{"compound": "amorphous HfO₂ film surface with an areal OH density of 6.7/nm²", "system": "reaction C2F3O2* + H2O → CF3COOH + OH* at a full inhibitor layer of CF3COOH (bound by CF3COOH + OH* → C2O2F3* + H2O; 4.2 per nm²), 1.19 nm² cell", "method": "optB88-vdW//r²SCAN+rVV10", "remark": "r2SCAN+rVV10 missed its lab check on layers' densities and losses; one patch of a glass that a learned potential made", "E(adsorbed products) − E(separated reactants) [eV]": 0.23, "reaction energy including product desorption, relative to the separated reactants [eV]": 1.06}
{"compound": "bare TiN(100)", "system": "reaction GaMe3 → C3H8Ga* + H* (by C-H scission, on the surface's metal atoms; GaMe3 = trimethylgallium) at a full inhibitor layer of aniline (bound by aniline → C6H6N* + ½ H2; 4.5 per nm²), 1.78 nm² cell", "method": "optB88-vdW//r²SCAN+rVV10", "remark": "not checked against measurements; other bonds change too", "E(adsorbed products) − E(separated reactants) [eV]": 1.48}
{"compound": "amorphous SiO₂ film surface with an areal OH density of 4.1/nm²", "system": "reaction Mo(MeCp)(CO)2(NO) → Mo(MeCp)(CO)(NO)* + CO (Mo(MeCp)(CO)2(NO) = dicarbonyl(methylcyclopentadienyl)(nitrosyl)molybdenum) at a full inhibitor layer of acetic acid (bound by AcOH + OH* → C2H3O2* + H2O; 3.4 per nm²), 1.45 nm² cell", "method": "optB88-vdW//r²SCAN+rVV10", "remark": "not checked against measurements; one patch of a glass that a learned potential made; the slab has a lower form", "E(adsorbed products) − E(separated reactants) [eV]": 0.69}